Simulation summary

DFT (r2SCAN) predicts that Au₈Ge₂Mg (C2/m) has a states at the Fermi level per eV per atom of its element (Au 5d) of 0.093, a states at the Fermi level per eV per atom of its element (Ge 4s) of 0.11 and a states at the Fermi level per eV per atom of its element (Ge 4p) of 0.49.
DFT (r2SCAN) predicts that Ga₃Ge₄Sr₂ (Cmce) has a states at the Fermi level per eV per atom of its element (Sr 4d) of 0.20, a states at the Fermi level per eV per atom of its element (Ga 4s) of 0.052, a states at the Fermi level per eV per atom of its element (Ga 4p) of 0.11, a states at the Fermi level per eV per atom of its element (Ge 4s) of 0.044 and a states at the Fermi level per eV per atom of its element (Ge 4p) of 0.44.